Computed values

Within r2SCAN meta-GGA, the (010) surface plane of demicheleite-(I) (BiSI) (6.3 Å thin film) is found to have a mean nearest-neighbour distance of 2.703 angstrom, a vertical distance between the film's topmost and bottommost nuclei of 4.263 angstrom and a shortest interatomic distance d$_{min}$ of 2.395 angstrom.